{"compound": "tetragonal SrMn2Si2", "space_group": "P4mm", "method": "PBE", "density [g/cm³]": 3.683, "mean distance to the nearest neighbour [Å]": 2.496, "lattice constant a [Å]": 4.035, "lattice constant c [Å]": 7.027, "mean distance from the Mn site to its 4 nearest neighbours [Å]": 2.351}
{"compound": "tetragonal CsGeBrI2", "space_group": "P4/mmm", "system": "same cell size and shape as CsGeClI2", "method": "PET-MAD-S 1.6 (machine-learned potential)", "bulk modulus [GPa]": 26}
{"compound": "InGe2SbS5", "system": "isolated sheet, +3.6% equibiaxial in-plane strain", "method": "PBE", "energy relative to the unstrained cell [meV/atom]": 20.03, "mean in-plane stress, positive in tension [N/m]": 5.756}
{"compound": "tetragonal Zr2PbSiO8", "space_group": "I-4m2", "system": "+2.4% [001] uniaxial strain", "method": "PBEsol", "mean transverse strain [%]": -0.802}